| crystal | case | functional | remark | result |
|---|---|---|---|---|
| α-cristobalite SiO₂(101) with a single-silanol density of 4.9 nm⁻² | those unreacted O-H bonds that were held in place (3 per cell) around the step O-SiMe3* + HfCl4 → O-HfCl3* + SiMe3Cl (earlier: SiMe3(NMe2) binds at O-H and loses NMe2 as HNMe2), 1.6 nm² cell | finite-field PBEsol | not checked against measurements; each bond is taken as a local mode | ΣI_IR of their stretches (before the step, E ∥ surface normal) 24 km/mol |
| amorphous InGaZnO4 with 6.9 OH per nm² | those unreacted O-H bonds that were held in place (3 per cell) around the step O-ZrCl3* + H2O → O-ZrCl2(OH)* + HCl (earlier: ZrCl4 binds at O-H and loses Cl as HCl), 1.2 nm² cell | finite-field PBEsol | not checked against measurements; one small patch, and a learned potential made the glass; other bonds also changed, which the equation doesn't show; the product may have lower forms; each bond is taken as a local mode | total stretching-mode intensity I_IR after the reaction step (surface-normal field) 149 km/mol |